Calculated properties

bare, unpassivated (100) TiN, surface Ti atom (bonded to 5 N, and to O of the adsorbate; level with the adsorbate-free surface's top heavy atom) beside intact adsorbed WOCl4, coverage = 0.86/nm2; RPBE ΔSCF on r2SCAN+rVV10 geometries (remark: its lab check passed, but had no case like this; its calibration, in a metal, may not carry over); binding energy of the Ti 2p3/2 photoemission line (zero at the Fermi level, calibrated using one measured line) 454.98 eV